Relaxed structures from a DFT study of Sc on Cd's site at the I2 stacking fault on (0001) in CdSe (P63mc)

They can include metastable forms, forms that only their symmetry keeps from distorting, and reference structures, such as a clean host or a free molecule. Many lattices were held, and may come from another functional. Learned potentials proposed many of the starting structures, and made any amorphous part.

A periodic cell with the fault and a point defect at one site (95 Cd, 1 Sc and 96 Se atoms, charge +1), relaxed in r2SCAN:
192
Lattice="13.0401 -7.5287 0 0 15.0574 0 -2.1733 -1.2548 28.355" pbc="T T T"
Cd 6.523 -3.765 0.007
Cd 10.868 -3.727 0.017
Cd 4.379 -0.021 0.016
Cd 8.693 0 -0.001
Cd 10.83 3.745 0.017
Cd 2.171 3.807 0.018
Cd 6.517 3.763 0.009
Cd 0 7.531 0.008
Cd 4.347 7.529 -0.002
Cd 8.661 7.509 0.015
Cd 2.209 11.274 0.02
Se -0.002 0 2.574
Se 6.522 -3.765 2.663
Se 10.871 -3.76 2.667
Se 4.347 -0.004 2.666
Se 8.693 0.001 2.658
Se 2.17 3.767 2.668
Se 6.518 3.764 2.665
Se 10.862 3.766 2.667
Se 0 7.532 2.664
Se 4.347 7.529 2.657
Se 8.693 7.525 2.666
Se 2.177 11.295 2.669
Cd 10.839 -6.257 3.558
Cd 4.357 -2.514 3.565
Cd 8.688 -2.504 3.559
Cd 10.865 1.248 3.56
Cd 2.197 1.268 3.56
Cd 6.526 1.256 3.559
Cd 0.001 5.031 3.567
Cd 4.351 5.024 3.559
Cd 8.684 5.014 3.566
Cd 2.176 8.777 3.56
Cd 6.513 8.785 3.558
Cd -0.002 12.517 3.56
Se 10.875 -6.279 6.201
Se 4.346 -2.51 6.216
Se 8.693 -2.511 6.213
Se 2.164 1.249 6.202
Se 6.518 1.254 6.213
Se 10.866 1.255 6.213
Se -0.001 5.019 6.218
Se 4.345 5.018 6.213
Se 8.692 5.019 6.217
Se 2.172 8.784 6.214
Se 6.52 8.783 6.212
Se -0.001 12.558 6.203
Cd 6.521 -3.766 7.105
Cd 10.865 -3.766 7.101
Cd -0.001 0 7.12
Cd 4.346 0 7.101
Cd 8.692 0 7.103
Cd 2.173 3.764 7.101
Cd 6.518 3.763 7.105
Cd 10.866 3.764 7.102
Cd -0.001 7.53 7.106
Cd 4.346 7.528 7.103
Cd 8.692 7.529 7.1
Cd 2.173 11.293 7.101
Se 6.519 -3.764 9.761
Se 10.866 -3.767 9.756
Se 0 0.001 9.768
Se 4.344 0.002 9.756
Se 8.693 0 9.76
Se 2.174 3.762 9.757
Se 6.521 3.765 9.761
Se 10.869 3.766 9.757
Se 0 7.528 9.762
Se 4.347 7.529 9.76
Se 8.696 7.531 9.756
Se 2.17 11.295 9.756
Cd 10.864 -6.272 10.647
Cd 4.345 -2.508 10.638
Cd 8.693 -2.51 10.639
Cd 2.176 1.257 10.647
Cd 6.52 1.255 10.639
Cd 10.866 1.255 10.64
Cd 0 5.017 10.638
Cd 4.347 5.02 10.639
Cd 8.695 5.021 10.638
Cd 2.173 8.785 10.639
Cd 6.52 8.784 10.639
Cd 0 12.546 10.647
Se 10.868 -6.273 13.304
Se 4.347 -2.507 13.297
Se 8.695 -2.509 13.298
Se 2.175 1.257 13.304
Se 6.521 1.257 13.298
Se 10.868 1.256 13.299
Se 0.001 5.019 13.297
Se 4.348 5.021 13.298
Se 8.695 5.021 13.298
Se 2.174 8.786 13.298
Se 6.521 8.785 13.298
Se 0.001 12.55 13.304
Cd 8.693 -5.018 14.177
Cd 2.175 -1.254 14.179
Cd 6.521 -1.253 14.173
Cd 10.868 -1.254 14.175
Cd 0.001 2.512 14.179
Cd 4.35 2.512 14.178
Cd 8.695 2.512 14.175
Cd 2.174 6.275 14.173
Cd 6.522 6.276 14.175
Cd 10.867 6.275 14.181
Cd 0.001 10.039 14.177
Cd 4.347 10.04 14.174
Se 8.694 -5.019 16.841
Se 2.172 -1.254 16.842
Se 6.52 -1.253 16.837
Se 10.867 -1.255 16.839
Se -0.001 2.51 16.842
Se 4.348 2.511 16.842
Se 8.694 2.511 16.839
Se 2.173 6.274 16.837
Se 6.521 6.275 16.839
Se 10.867 6.275 16.845
Se -0.001 10.04 16.841
Se 4.346 10.04 16.838
Cd 6.52 -3.763 17.711
Cd 10.866 -3.764 17.716
Cd 0 0.001 17.719
Cd 4.347 0.001 17.713
Cd 8.693 0.001 17.711
Cd 2.173 3.765 17.713
Cd 6.522 3.766 17.716
Cd 10.866 3.765 17.717
Cd 0 7.53 17.711
Cd 4.347 7.529 17.71
Cd 8.693 7.529 17.717
Cd 2.173 11.293 17.716
Se 6.522 -3.764 20.381
Se 10.867 -3.765 20.387
Se 0 0.001 20.39
Se 4.345 -0.001 20.383
Se 8.693 0.003 20.381
Se 2.172 3.765 20.383
Se 6.523 3.766 20.387
Se 10.867 3.765 20.388
Se 0.001 7.532 20.382
Se 4.348 7.528 20.381
Se 8.693 7.53 20.389
Se 2.172 11.295 20.387
Cd 6.52 -1.254 21.247
Cd 10.867 -1.253 21.245
Cd 4.347 2.51 21.245
Cd 2.174 6.275 21.247
Cd 10.867 6.274 21.248
Cd 4.348 10.039 21.244
Cd 8.693 -5.018 21.254
Cd 2.174 -1.254 21.256
Cd 0.001 2.511 21.256
Cd 8.694 2.509 21.255
Cd 6.519 6.276 21.254
Cd 0 10.039 21.254
Se 8.692 -5.017 23.933
Se 2.175 -1.254 23.935
Se 6.519 -1.254 23.921
Se 10.867 -1.254 23.918
Se 0.002 2.51 23.934
Se 4.347 2.51 23.918
Se 8.694 2.507 23.934
Se 2.173 6.274 23.921
Se 6.517 6.275 23.934
Se 10.865 6.274 23.932
Se -0.001 10.037 23.933
Se 4.347 10.038 23.917
Cd 6.513 -3.76 24.794
Cd 10.868 -3.757 24.79
Cd 0.005 0.002 24.769
Cd 4.353 0.005 24.794
Cd 8.693 -0.008 24.794
Cd 2.181 3.768 24.794
Cd 6.515 3.761 24.791
Cd 10.867 3.758 24.771
Cd -0.001 7.522 24.794
Cd 4.339 7.534 24.794
Cd 8.685 7.534 24.767
Cd 2.179 11.289 24.79
Se 6.522 -3.771 27.465
Se 10.866 -3.761 27.462
Se -0.049 -0.026 27.497
Se 4.341 0.002 27.466
Se 8.697 0.004 27.465
Se 2.171 3.759 27.465
Se 6.517 3.763 27.462
Se 10.867 3.818 27.498
Se -0.005 7.534 27.465
Se 4.353 7.531 27.465
Se 8.741 7.501 27.496
Se 2.175 11.291 27.462
Sc -2.173 13.802 28.336
